First-principles data

With ωB97M-V//ωB97X-D3(BJ), we obtain for gaseous RuCpMe⁺ (cation of: (cyclopentadienyl)(methyl)ruthenium) a spin degeneracy of the electronic ground state of 2.

With HSE06 on r²SCAN geometries, we obtain for an H atom (neighbours Zn at 1.68 Å (which has 3 O), Zn at 1.75 Å (3 O); nearest O at 2.90 and 2.93 Å) at an O vacancy holding one H (charge 0; as H on metal; the missing O was bonded to 1 Ga and 2 Zn; nearest metals Zn at 1.8 Å, Zn at 2.1 Å, Zn at 2.7 Å, Zn at 2.8 Å and Ga at 2.8 Å) in amorphous gallium zinc oxide with an atomic Ga:Zn ratio of 1:5 (remark: a learned potential made the glass; the structure isn't a minimum in HSE06; this form is never the stable one in HSE06) a l = 0 component of the spin population in the atom's PAW augmentation sphere of 0.001 electrons.

With harmonic transition-state theory on RPBE//rev-vdW-DF2, we obtain for Al(CH3)2* + MoO2I2* → Al(CH3)2I* + MoO2I* on Mo(321) (remark: the barrier may be too low, as DFT didn't follow the whole path; only an estimate, as no saddle converged) a log10 of the forward rate constant in s⁻¹ at 200 °C, per site at unit coverages of 5.3, a log10 of the forward rate constant in s⁻¹ at 300 °C, per site at unit coverages of 6.4 and a log10 of the forward rate constant in s⁻¹ at 400 °C, per site at unit coverages of 7.3.

Calculations on an O atom (bonded to 2 In and 2 Zn; 3.02 Å from the defect) at an O vacancy (charge +2; the missing O was bonded to 1 In, 1 Ga and 1 Zn; nearest metals Zn at 2.1 Å, Ga at 2.4 Å, In at 2.5 Å, In at 3.0 Å and Zn at 3.0 Å) in amorphous In-Ga-Zn oxide (In:Ga:Zn = 4:2:3) with HSE06 on r²SCAN geometries (remark: such values missed their lab check; a learned potential made the glass; the sign means little, as η is near 1) yield a ¹⁷O C_Q of -2.61 MHz.

Calculations on a shorted capacitor of wurtzite ZnO (0001) between Pd(111) electrodes (8 cation planes thick, fcc Pd strained to fit the film, abrupt single-domain model, planes counted from the interface that the polarization points away from) with r²SCAN+rVV10 (remark: not checked against measurements) yield a mean QTAIM charge of the cations in cation plane 7 of 1.27 e and a mean QTAIM charge of the cations in cation plane 8 of 1.10 e.

Calculations on a Ga atom (neighbours O at 1.90, 1.94, 2.02 and 2.15 Å; H at 1.56 Å; nearest metal Ga at 2.95 Å; 1.56 Å from the defect) at an O vacancy holding one H (charge -1; as H on metal; the missing O was bonded to 2 Ga and 1 Zn; nearest metals Ga at 1.9 Å, Zn at 2.5 Å, Ga at 2.9 Å, Ga at 3.1 Å and In at 3.6 Å) in amorphous-phase InGaZnO4 with r2SCAN meta-GGA (remark: not checked against measurements; a learned potential made the glass; metals trap two of the electrons, and in HSE06 such forms are almost never as stable as charge +1; includes a lasting rearrangement of the glass; without the cell's charged background, about 0.2 eV higher per unit of positive charge; with the core hole its sign may differ) yield an initial-state Ga 1s core-level binding energy shift relative to the Ga average in the defect-free film of -0.07 eV and an initial-state contribution to the Ga 1s binding energy shift, referenced to the same atom with no defect present of 0.04 eV.

With r²SCAN ΔSCF on r²SCAN+rVV10 geometries, we obtain for a C atom (bonded to 2 H, C and Al; one of 2 alike) of intact adsorbed AlEt3 on clean Cu(111) (coverage 1.14 per nm²) (remark: not checked against measurements) a core-level C 1s binding-energy shift (relative to C bonded to 2 H, C and Al in gaseous AlEt3, after adding the adsorbate-free surface's work function) of -1.49 eV, an initial-state part of the C 1s shift (relative to C bonded to 2 H, C and Al in gaseous AlEt3, after adding the adsorbate-free surface's work function) of 0.72 eV and a final-state (screening) part of the C 1s shift (relative to C bonded to 2 H, C and Al in gaseous AlEt3, after adding the adsorbate-free surface's work function) of -2.21 eV.

Calculations on Si-site P paired with Si-site P (P_Si–P_Si) in beta-silicon nitride (charge -2, atom: P with 4 N at 1.53 to 1.71 Å, part of the defect) with HSE06 ΔSCF on r²SCAN geometries (remark: such values missed their lab check, which had only other elements) yield a P 2p binding energy minus that of phosphorus substituting for silicon in charge state +1 of -2.31 eV.

With HSE06 ΔSCF, we obtain for a C atom (bonded to 1 C at 1.53 Å and 3 Si at 1.90 to 1.93 Å; 1.2 Å from the defect's centre; 1.3 Å into the 4H-SiC from the interface at the Si face (0001) of 4H-SiC) at a regular C-C bond with added H (charge 0; spin moment 1 μB; 1.0 Å into the 4H-SiC from the interface at the Si face (0001) of 4H-SiC) in a stack of 4H-SiC with SiO2 films on its polar faces (model 4) (remark: atoms' shifts narrowly missed their lab check; one small model of the interface; the mean of any spin-split line; the passivant doesn't stay bonded at the defect; the named bond stays whole, and another breaks) a defect-induced shift in the C 1s binding energy of the same atom of 0.08 eV.

Calculations on the gas-phase ion-pair formation e⁻ + TeO2Cl → TeO2⁺ + Cl⁻ + e⁻ with r²SCAN-D4//ωB97X-D3(BJ) (remark: not checked against measurements) yield a thermochemical threshold at 0 K of 8.48 eV.

Calculations on the reaction O-H* + Ta(NtBu)(NMe2)3 → O-Ta(NtBu)(NMe2)2* + HNMe2 (Ta(NtBu)(NMe2)3 = (tert-butylimido)tris(dimethylamido)tantalum) on a-SiO2 with an OH site density of 4.1 sites/nm² (1.45 nm² cell, gas at 10 Pa) with transition-state theory on optB88-vdW//r²SCAN+rVV10 (remark: r2SCAN+rVV10 missed its lab check on sticking probabilities; a lower path may exist; one patch of a glass that a learned potential made; the saddle may be that of another motion; the slab has a lower form) yield a log10 of the net rate per site in s⁻¹ at 150 °C, ignoring competing reactions of 4.1, a log10 of the net rate per site in s⁻¹ at 250 °C, ignoring competing reactions of 4.1, a log10 of the net rate per site in s⁻¹ at 350 °C, ignoring competing reactions of 4.0 and a log10 of the net rate per site in s⁻¹ at 450 °C, ignoring competing reactions of 4.0.

With r2SCAN meta-GGA, we obtain for an O atom (bonded to 2 Ga and 1 Zn; 3.28 Å from the defect) at an O vacancy holding one H (charge -1; as H on metal; the missing O was bonded to 2 Ga and 1 Zn; nearest metals Ga at 1.2 Å, Ga at 1.8 Å, Zn at 2.5 Å, Ga at 3.3 Å and Ga at 3.3 Å) in amorphous Ga-Zn oxide (Ga:Zn = 5:1) (remark: not checked against measurements; a learned potential made the glass; metals trap two of the electrons, and in HSE06 such forms are almost never as stable as charge +1; without the cell's charged background, about 0.2 eV higher per unit of positive charge; with the core hole its sign may differ) an initial-state O 1s core-level binding energy shift relative to the O average in the defect-free film of 0.17 eV and an initial-state contribution to the O 1s binding energy shift, referenced to the same atom with no defect present of -0.03 eV.

With CCSD(T)//ωB97X-D3(BJ), we obtain for the gas-phase dissociation AlEtCl2 → AlCl2 + C2H5 (remark: not checked against measurements) an energy required to break the bond at T = 0 K of 3.36 eV.

Calculations on a free-standing 0.69 nm thick (111) film of Al in Fm-3m (3 atomic layers, with 7.3 O atoms/nm² adsorbed in an ordered layer on the top face, 300 K, current along [1-21]) with r2SCAN meta-GGA (remark: not checked against measurements) yield a ballistic electrical conductance per unit transverse length of 6.29 G₀/nm, a ballistic conductance per unit cross-sectional area of 0.706 ×10¹⁵ S/m², a ballistic conductance per area normalized to the bulk value of 0.496, a bulk-normalized conductivity (CRTA, same τ as bulk) of 0.269 and a ballistic conductance normalised by that of the bare film for the same transport direction of 0.575.

With HSE06 hybrid DFT, we obtain for Hf-site La paired with a vacancy on the O sublattice (La_Hf–V_O) in monoclinic hafnium oxide (charge -2, spin 1/2, on the O site with 3 Hf at a mean 2.08 Å, about C1 symmetry, nucleus: O with 4 Hf at 2.14 to 2.23 Å, 2.2 Å from the atom with the most spin) a smallest-magnitude principal value of the ¹⁷O hyperfine tensor of 2.09 MHz, a principal component of A(¹⁷O) with the second-largest magnitude of 3.44 MHz, a largest-magnitude principal value of the ¹⁷O hyperfine tensor of -10.2 MHz and a core contribution to the ¹⁷O Fermi contact term of 2.19 MHz.

Calculations on Si–O bond cleavage in Si(OH)F2-OSiH3 (a cluster model of SiO2) by HCl in aqueous solution (3 further explicit waters, etchant at 1 mol/L, its parts already together, associative path) with ωB97M-V/C-PCM//B3LYP-D4 (remark: this method missed its lab check; the change with temperature is unreliable) yield a log10 of the pseudo-first-order Eyring rate constant per bond in s⁻¹ at 80 °C and 1 mol/L preassociated etchant of -0.7.